calcium osmium hydride (Ca2OsH6) (Fm-3m); r²SCAN shifted to the HSE06 gap; direct absorption edge (α = 10 μm⁻¹) 5.00 eV; optical absorption coefficient for vertical transitions at a wavelength of 589 nm 0.00 per μm; limiting efficiency of a 0.5-micrometre-thick solar cell based on the direct absorption spectrum 0.0 %